Compound; Space group; System; Functional; Remark; Result
monoclinic Al2 Ga3 In1 Sb6; Cm; -; r²SCAN; -; "lattice constant a 7.612 Å; lattice constant b 13.19 Å; lattice constant c 7.621 Å"
alpha-trisilicon tetranitride; -; S(N) (site 1 of 4), 1 out of 16; LDA; doubtful: it includes the strain energy of another functional's geometry; substitution energy 5.79 eV